| crystal | space group | theory | lattice thermal conductivity along the a axis at 300 K from the Boltzmann transport equation with HSE06 [W m-1 K-1] | phononic thermal conductivity κ_ph parallel to the crystallographic b axis at 300 K from the BTE at the HSE06 level [W m-1 K-1] | HSE06 lattice thermal conductivity κ_lat in the c direction at 300 K from the phonon Boltzmann equation [W m-1 K-1] | phonon MFP at 50% of cumulative κ_L at 300 K from the HSE06 Boltzmann transport equation [nm] | average lattice thermal conductivity without isotope scattering at 300 K from the Boltzmann transport equation using HSE06 [W m-1 K-1] | four-phonon scattering fraction for heat-carrying phonons at 300 K (BTE, HSE06) [%] |
|---|---|---|---|---|---|---|---|---|
| hafnium tin oxide HfSnO4 | Pmmm, #47 | DFT-HSE06 | 23.93 | 21.25 | 39.37 | 56.4 | 28.77 | 4.2 |